DFT results

Calculations on Cd on Al's site in wurtzite AlN in P63mc (charge 0, spin 1/2, about C3v symmetry, nucleus: Al with 4 N at 1.89 to 1.90 Å, 2.8 Å from the atom with the most spin) with HSE06 (remark: the isotropic part lacks core polarization) yield an isotropic component of the aluminum-27 hyperfine interaction of 5.39 MHz and a ²⁷Al anisotropic hyperfine constant b (A∥ = a + 2b) of 0.34 MHz.

With HSE06, we obtain for N_O–N_O in theta-alumina (charge -1, spin 1/2, on the O site with 3 Al at a mean 1.79 Å and the O site with 3 Al at a mean 1.79 Å, about C2h symmetry, nucleus: Al with 3 O at 1.77 to 1.80 Å and 1 N at 1.78 Å, 1.78 Å from the atom with the most spin, mean of 4 alike) (remark: this charge is never the stable one; the isotropic part lacks core polarization) an isotropic component of the aluminum-27 hyperfine interaction of -22.0 MHz and a ²⁷Al anisotropic hyperfine constant b (A∥ = a + 2b) of -0.93 MHz.